diamond cubic Si (space group Fd-3m), interstitial Os, charge +1, spin 1/2, about D2d symmetry, nucleus: Si with 4 Si at 2.35 to 2.36 Å, 4.5 Å from the atom with the most spin, mean of 8 alike by PBEsol on HSE06 geometries (remark: sensitive to the k-mesh) => net spin on the atom (in its Voronoi cell) 0.005 electrons